DFT results

RuFe3Si4 (space group R3) / PBE (remark: without LO-TO splitting) / ω_max(Γ) 463 1/cm